Computed values

Q: What does PBE+D3(BJ) give for a nanosheet of Mo$_{2}$S$_{6}$W in Cm, #8 (1-layer slab)?
A: The cleaving energy is 0.53 J/m².